Calculated properties

formula  symmetry  system  functional  remark  net magnetic moment μ [Bohr magnetons per atom]
CuCl2  -  sheet, +1% biaxial strain in its plane  HSEsol  -  0.33
TlMnO₂F₂  C2/c  -  r2SCAN  -  0.67
Fe₂Pd₅Cu₃B₂ (iron palladium copper boride)  F4̄3m  -  PBE  -  0.43
WVS3Se  P3m1  +1.6% biaxial strain in the (0001) plane  HSE03  -  0.17
Fe₂Pb intermetallic  P6₃/mmc  -  PBEsol  -  1.53
ZrVSe₄ (zirconium vanadium selenide)  P4/mmm  -  r2SCAN  -  0.35
α-Sr₂VO₄  -  +1.5% biaxial strain in the (110) plane  vdW-DF-cx  -  0.12
FeVO4  Cmmm  -  PBEsol  -  0.26
Sr₂RuPbO₆ (strontium ruthenium lead oxide)  I4/m  -  LDA (VWN)  -  0.22
BiVBr₆ (bismuth vanadium bromide)  -  2D sheet, +1% uniaxial strain along a shortest lattice vector  WC  -  0.25
LaMnF₇ (lanthanum manganese fluoride)  P2₁  -  r2SCAN  -  0.33
InFeO₃ (indium iron oxide)  R3c  spins ferromagnetic  WC  -  0.54
Pb₃SnRu₂O₉ (lead tin ruthenium oxide)  P4/mmm  +3% biaxial strain in the (001) plane  PBEsol  -  0.25
MnZrO3  R3c  -  PBE  not the ground state  1.00
TiVO4  P-421m  -  LDA  -  0.17
CaCr₂PAs  I4mm  -  TPSS  -  0.58